Calculated properties

Q: What does HSE06 give for Mn at the Ga position in wurtzite gallium nitride [#186] (charge +1, spin 3/2, about Cs symmetry, nucleus: Ga with 4 N at 1.93 to 2.02 Å, 3.18 Å from the atom with the most spin)?
A: The nuclear quadrupole coupling constant (NQCC) of gallium-69 is 22.6 MHz, the asymmetry parameter of the electric-field-gradient (EFG) tensor is 0.05, the integrated spin magnetization in the atom's Voronoi volume is 0.005 electrons, the PAW-sphere s spin population of the atom is 0.003 electrons, the local p-channel spin population (PAW-sphere projection) is 0.004 electrons and the integrated d spin density inside the atomic PAW sphere is -0.001 electrons.